DFT results

According to HSE06 on r²SCAN geometries, a recoiling Si atom in Si (Fd-3m) (bonded to 4 Si, 144-atom cell at 0 K, kicked along [0.69 1 -0.38], 54° from pointing at a bonded neighbour, on a line that passes 1.2 Å from the Si atom 4.3 Å ahead, one trajectory after a recoil of 11.9 eV) (remark: not checked against measurements) has a trajectory maximum of E_pot − E_pot(perfect crystal) of 11.22 eV.
At the DFT (r2SCAN) level, the Zr vacancy on the Si/Zr-terminated (001) surface of C49 ZrSi2 (bulk-terminated surface) (remark: not checked against measurements; its lowest form is Si vacancy plus Si on Zr's site; a lower form of the defect may exist; this ideal face wouldn't be stable in equilibrium) shows a 300 °C effective formation energy referred to the bulk crystal at stoichiometry of 0.26 eV.
At the harmonic transition-state theory on rev-vdW-DF2 level, breakdown of SiH2N(CH3)2 already adsorbed on molybdenum (110) into N(CH3)2* and SiH2* (remark: this method missed its lab check on barriers) shows a log10 k_f(200 °C) in s⁻¹ of 9.2, a log10 k_f(300 °C) in s⁻¹ of 10.0, a log10 k_f(400 °C) in s⁻¹ of 10.5 and a log10 k_b (s⁻¹ per site, unit coverages) at 300 °C of 5.9.
At the DFT (r2SCAN) level, Cl substituting for Ni at the (011) twin boundary in MnP-type NiSi (substituting on the most compressed Ni site, one solute atom per 0.66 nm²) (remark: not checked against measurements) shows a segregation energy relative to a substitutional site in bulk NiSi (negative = favorable segregation) of -0.04 eV.
According to ωB97M-V//ωB97X-D3(BJ), the gas-phase dissociation BCl2(SMe)⁻ → BCl(SMe)⁻ + Cl (remark: not checked against measurements) has a ΔE of dissociation at 0 K of 4.07 eV.
At the DFT (r2SCAN) level, La_Hf in an MIM capacitor (monoclinic HfO2(010) dielectric, Mo(110) electrodes, 5.6 extra O/nm²) (monoclinic HfO2 region, 8.0 Å away from the last atomic plane of the electrode at interface 1, bonded to 7×O, 9.4×10¹³ cm⁻²) (remark: one site in one model; not checked against measurements) shows a formation energy at the electrode Fermi level, referenced to dhcp La and hcp Hf of 1.19 eV.
According to HSE06 on r²SCAN geometries, an In atom (bonded to 6 O at 2.10 to 2.28 Å) in amorphous In-Ga-Zn oxide (In:Ga:Zn = 3:1:1) (defect-free, quenched sample 1) (remark: such values missed their lab check, which had only other elements; a learned potential made the glass) has a QCC C_Q for In-115 of -235 MHz.
At the harmonic transition-state theory on optB88-vdW//rev-vdW-DF2 level, the reaction CH3N(C)CHCH2N(CH2)CH2* → CH3N(C)CHCH2* + CH2NCH2* on Al/Co-terminated CoAl(110) (remark: the same calculation in rev-vdW-DF2 missed its lab check on barriers) shows a log10 k_f(200 °C) in s⁻¹ of 5.0, a log10 k_f(300 °C) in s⁻¹ of 6.5, a log10 k_f(400 °C) in s⁻¹ of 7.6 and a log10 k_b (s⁻¹ per site, unit coverages) at 300 °C of -1.0.